First-principles data

Calculations on the intermediate in the aqueous cleavage of the Si-O bond of Si(CH3)(OH)2-OSi(OH)3 (a cluster model of a low-k organosilicate) by F⁻ (3 further explicit waters, etchant at 1 mol/L, associative path; at this point: adduct) with B3LYP-D4/C-PCM yield a Si(central)–O(leaving) bond length of 1.778 Å, a Si–F bond distance (new bond) of 1.783 Å and a new bond–leaving group bond angle of 174 deg.
With B3LYP-D4/C-PCM, we obtain for the Si(OSiH₃)₂(OCH₃)-OSiH₃ cluster model of SiO₂ at the second transition state of Si–O cleavage by HF(aq) with H₃O⁺(aq) (3 further explicit waters, etchant at 1 mol/L, its parts already together, associative path; at this point: 2 H transfers) a Si(central)–O(leaving) bond length of 1.835 Å and an absolute value of the imaginary frequency of 340 cm^-1.
Calculations on the second transition state in the aqueous cleavage of the Si-O bond of Si(NH2)(OH)2-OSiH3 (a cluster model of silicon oxynitride) by water (3 further explicit waters, in pure water, associative path; at this point: Si-O breaks) with B3LYP-D4/C-PCM yield a Si(central)–O(leaving) bond length of 2.667 Å and an absolute value of the imaginary frequency of 96 cm^-1.
With B3LYP-D4/C-PCM, we obtain for the first transition state in the aqueous cleavage of the Si-O bond of Si(OH)3-OB(OH)2 (a cluster model of borosilicate glass) by acid hydrolysis with H3O⁺ (3 further explicit waters, etchant at 1 mol/L, associative path; at this point: Si-O forms and H transfer) a Si(central)–O(leaving) bond length of 1.817 Å, an absolute value of the imaginary frequency of 554 cm^-1, a Si-O distance (forming bond) of 1.970 Å and an angle between the incoming and leaving groups at the reaction center of 179 deg.
Calculations on the first-order saddle point on the gas-phase potential energy surface for Si(OCH₃)₃(CH₂CH₂CH₃) + Si(NH₂)₄ → Si(NH₂)(OCH₃)₂(CH₂CH₂CH₃) + Si(NH₂)₃(OCH₃) (singlet path, step 1 of 2; second reactant: a molecular model of an amino group; surface modeled: silicon nitride) with ωB97X-D3(BJ) yield a Si–O distance (bond broken in the reaction) of 1.74 Å, a bond order (Mayer) of the Si–O bond broken on going from reactants to products of 0.84, a Si–N distance (bond broken in the reaction) of 1.86 Å, a bond order (Mayer) of the Si–N bond broken on going from reactants to products of 0.85, a Si-N bond distance (bond that forms during the reaction) of 1.99 Å and a Mayer bond index of the Si-N bond that the reaction creates of 0.71.
Calculations on the fourth transition state in the aqueous cleavage of the Si-O bond of SiF3-OSiH3 (a cluster model of SiO2) by water (helped by H2PO4⁻) (3 further explicit waters, etchant at 1 mol/L, associative path; at this point: Si-O breaks) with B3LYP-D4/C-PCM yield a Si(central)–O(leaving) bond length of 2.482 Å and an absolute value of the imaginary frequency of 47 cm^-1.
With B3LYP-D4/C-PCM, we obtain for the first transition state in the aqueous cleavage of the Si-O bond of Si(OSiH3)2F-OSiH3 (a cluster model of SiO2) by HF with acetic acid (3 further explicit waters, etchant at 1 mol/L, its parts already together, associative path; at this point: Si-F forms) a Si(central)–O(leaving) bond length of 1.626 Å, an absolute value of the imaginary frequency of 134 cm^-1, a Si-F distance (forming bond) of 2.163 Å and an angle between the incoming and leaving groups at the reaction center of 81 deg.
With B3LYP-D4/C-PCM, we obtain for aqueous Si(OH)2-O in the ring Si(OH)2O(SiH2O)2 (reactant, before attack at the bond written as a dash) a Si(central)–O(leaving) bond length of 1.639 Å.
With B3LYP-D4/C-PCM, we obtain for the second intermediate in the aqueous cleavage of the Si-O bond of SiF3-OB(OH)3⁻ (a cluster model of borosilicate glass) by HF2⁻ (3 further explicit waters, etchant at 1 mol/L, associative path; at this point: adduct) (remark: continuum solvation is poor at so high a charge) a Si(central)–O(leaving) bond length of 1.840 Å.
With B3LYP-D4/C-PCM, we obtain for the fourth intermediate in the aqueous cleavage of the Si-O bond of Si(OSiH3)F2-OSiH3 (a cluster model of SiO2) by acid hydrolysis with H3O⁺ (3 further explicit waters, etchant at 1 mol/L, associative path; at this point: adduct) a Si(central)–O(leaving) bond length of 1.641 Å.
With B3LYP-D4/C-PCM, we obtain for the intermediate in the aqueous cleavage of the Si-O bond of Si(CH3)(OH)2-OSiH3 (a cluster model of a low-k organosilicate) by NH2OH (by its O) (3 further explicit waters, etchant at 1 mol/L, associative path; at this point: adduct) a Si(central)–O(leaving) bond length of 1.753 Å.
Calculations on the third transition state in the aqueous cleavage of the Si-O bond of Si(OSiH3)(OH)2-OSiH3 (a cluster model of SiO2) by water (3 further explicit waters, in pure water, associative path; at this point: H transfer) with B3LYP-D4/C-PCM yield a Si(central)–O(leaving) bond length of 1.884 Å and an absolute value of the imaginary frequency of 607 cm^-1.
Calculations on the third intermediate in the aqueous cleavage of the Si-O bond of Si(OSiH3)3-OH (a cluster model of SiO2) by water (3 further explicit waters, in pure water, associative path; at this point: adduct) with B3LYP-D4/C-PCM yield a Si(central)–O(leaving) bond length of 2.024 Å.
With B3LYP-D4/C-PCM, we obtain for the intermediate in the aqueous cleavage of the Si-O bond of Si(OH)3-OSi(OH)3 (a cluster model of SiO2) by water (helped by F⁻) (3 further explicit waters, etchant at 1 mol/L, associative path; at this point: adduct) a Si(central)–O(leaving) bond length of 1.675 Å.
Calculations on the second transition state in the aqueous cleavage of the Si-O bond of Si(OH)3-OTi(OH)3 (a cluster model of a silicate of Ti) by water (3 further explicit waters, in pure water, associative path; at this point: Si-O breaks) with B3LYP-D4/C-PCM yield a Si(central)–O(leaving) bond length of 2.225 Å and an absolute value of the imaginary frequency of 169 cm^-1.
With B3LYP-D4/C-PCM, we obtain for TS2 (Si–O hydrolysis by H2O, SiO₂ model cluster SiF₃-OSi(OSiH₃)₃, aqueous phase) (3 further explicit waters, in pure water, associative path; at this point: H transfer) a Si(central)–O(leaving) bond length of 1.649 Å and an absolute value of the imaginary frequency of 309 cm^-1.
Calculations on the Si(OH)F₂-OSiH₃ cluster model of SiO₂ at the second transition state of silicon–oxygen bond scission by H₂F₃⁻ in aqueous medium (3 further explicit waters, etchant at 1 mol/L, associative path; at this point: H transfer) with B3LYP-D4/C-PCM yield a Si(central)–O(leaving) bond length of 1.664 Å and an absolute value of the imaginary frequency of 541 cm^-1.
Calculations on the first intermediate in the aqueous cleavage of the Si-O bond of Si(OSiH3)2(CH3)-OSiH3 (a cluster model of a low-k organosilicate) by HF with HCl (3 further explicit waters, etchant at 1 mol/L, its parts already together, associative path; at this point: adduct) with B3LYP-D4/C-PCM yield a Si(central)–O(leaving) bond length of 1.679 Å, a Si–F bond distance (new bond) of 1.699 Å and a new bond–leaving group bond angle of 93 deg.
With B3LYP-D4/C-PCM, we obtain for the intermediate in the aqueous cleavage of the Si-O bond of Si(C3H7)(OH)2-OSiH3 (a cluster model of a low-k film or a silane's monolayer) by water (3 further explicit waters, in pure water, associative path; at this point: adduct) a Si(central)–O(leaving) bond length of 1.781 Å.
Calculations on the first transition state in the aqueous cleavage of the Si-O bond of Si(OSiH3)2F-OSiH3 (a cluster model of SiO2) by H2O2 (keeping its O-O bond) (3 further explicit waters, etchant at 1 mol/L, associative path; at this point: Si-O forms and H transfer) with B3LYP-D4/C-PCM yield a Si(central)–O(leaving) bond length of 1.633 Å, an absolute value of the imaginary frequency of 351 cm^-1, a Si-O distance (forming bond) of 1.936 Å and an angle between the incoming and leaving groups at the reaction center of 90 deg.
Calculations on the product complex of the gas-phase reaction Si(CH3)3(OCH3) + HOSiH2OSiH2OH → Si(CH3)3(OSiH2OSiH2OH) + CH3OH (singlet; path: proton relay through the neighboring OH; second reactant: a molecular model of a pair of neighbouring silanols; surface modeled: silica) with ωB97X-D3(BJ) yield a Si–O distance (bond broken in the reaction) of 3.81 Å, a bond order (Mayer) of the Si–O bond broken on going from reactants to products of 0.00, a H-O distance (shorter bond that the reaction breaks) of 2.90 Å, a H-O Mayer bond order (shorter bond that the reaction breaks) of 0.00, a H-O distance (longer bond that the reaction breaks) of 3.11 Å and a H-O Mayer bond order (longer bond that the reaction breaks) of 0.00.
Calculations on the first transition state in the aqueous cleavage of the Si-O bond of SiF3-OB(OH)3⁻ (a cluster model of borosilicate glass) by HF2⁻ (3 further explicit waters, etchant at 1 mol/L, associative path; at this point: Si-F forms) with B3LYP-D4/C-PCM (remark: continuum solvation is poor at so high a charge) yield a Si(central)–O(leaving) bond length of 1.569 Å, an absolute value of the imaginary frequency of 77 cm^-1, a Si-F distance (forming bond) of 2.631 Å and an angle between the incoming and leaving groups at the reaction center of 81 deg.
With B3LYP-D4/C-PCM, we obtain for the second intermediate in the aqueous cleavage of the Si-O bond of Si(OH)2F-OSi(OH)3 (a cluster model of SiO2) by acetic acid (3 further explicit waters, etchant at 1 mol/L, associative path; at this point: adduct) a Si(central)–O(leaving) bond length of 1.882 Å.
With B3LYP-D4/C-PCM, we obtain for the first transition state in the aqueous cleavage of the Si-O bond of Si(OH)2F-OSiH3 (a cluster model of SiO2) by acid hydrolysis with H3O⁺ (2 further explicit waters, etchant at 1 mol/L, associative path; at this point: Si-O forms and H transfer) a Si(central)–O(leaving) bond length of 1.737 Å, an absolute value of the imaginary frequency of 74 cm^-1, a Si-O distance (forming bond) of 2.078 Å and an angle between the incoming and leaving groups at the reaction center of 178 deg.